Compound; Theory; Remark; Thermochemical threshold energy at 0 K [eV]
gas-phase DEA pathway of ZrCl4(CO) with ZrCl4⁻ as the ionic fragment and CO as the neutral fragment; CCSD(T)//ωB97X-D3(BJ); not checked against measurements; -1.35